gaseous Rh(Me-amd), name: (N,N'-dimethylacetamidinato)rhodium / binary-encounter-Bethe (BEB) theory on Hartree-Fock orbitals with an ωB97M-V threshold (remark: not checked against measurements; a ground state's spin is unsure) / total electron-impact ionization cross section at 8 eV 0.411 Å² / total electron-impact ionization cross section at 10 eV 1.34 Å² / total electron-impact ionization cross section at 12 eV 2.56 Å² / total electron-impact ionization cross section at 15 eV 4.71 Å²